Computed values

Calculations on Nb2Mo2CN3 (space group P3m1) with r2SCAN yield a resistivity from phonons at 300 K (in the basal plane) of 15.50 μΩ cm, a resistivity from phonons at 300 K (along c) of 87.50 μΩ cm, an electron-phonon coupling constant λ of 0.438 and an electrons' mean free path at 300 K of 6.786 nm. Calculations on Ir2CuAl6 (space group P-3m1) with PBEsol yield a lowest optical phonon at the zone centre (negative if imaginary) of 61.67 cm⁻¹, a resistivity from phonons at 300 K (in the basal plane) of 12.47 μΩ cm, a resistivity from phonons at 300 K (along c) of 16.57 μΩ cm, an electron-phonon coupling constant λ of 0.484 and an electrons' mean free path at 300 K of 8.743 nm. With r²SCAN+SOC, we obtain for RuAu (space group P-3m1) a density of states within about 0.2 eV of the Fermi level of 0.756 states/eV per atom and a mean Fermi velocity of 4.820 10⁵ m/s. With PBEsol+SOC, we obtain for Zr2ReRh (space group P4/mmm) a density of states within about 0.2 eV of the Fermi level of 0.320 states/eV per atom. With LDA, we obtain for Cs2PbCl5Br (space group I4mm) (remark: doubtful) a hole mass (harmonic mean over directions) of 1.333 m_e. With HISS, we obtain for ZnSnBi2 (space group I-42d) a lowest optical phonon at the zone centre (negative if imaginary) of 35.51 cm⁻¹. Calculations on CuInBr4 (space group I-4) with PBEsol (remark: doubtful) yield a mean electronic relative permittivity of 4.434 and a long-wavelength refractive index (mean over directions) of 2.106. With TASK, we obtain for KRhSe2 (space group R3m) a hole mass (harmonic mean over directions) of 1.330 m_e.